Calculated properties

compound	space group	method	remark	mixing enthalpy with respect to I4/mmm Cs2In3 and I4/mmm K2In3 [meV atom⁻¹]
CsKIn3	I4/mmm	DFT-r2SCAN	doubtful: it includes the strain energy of another functional's geometry	12.93
CsK3In6 intermetallic	I4mm	PET-OMat-S (machine-learned potential)	doubtful: the cell and its end members may not have kept one structure	2.688
Cs3KIn6 intermetallic	I-4m2	DFT (LDA)	doubtful: it includes the strain energy of another functional's geometry	4.404